Formula & Symmetry & Method & Result \\
\hline
NaSb5O8 & P-1 & r2SCAN & hole mass m_h at 11 degrees from [110] 1.3 m_0; hole mass m_h at 7 degrees from [11̄1̄] 2.4 m_0; hole mass m_h at 10 degrees from [11̄1] 2.7 m_0 \\
monoclinic BeI₆Li₄ & Cc, No. 9 & r2SCAN+rVV10 & I 5p PDOS per atom integrated over occupied states 5.5; DOS-weighted average of E − E_VBM over occupied I 5p states -1.36 eV \\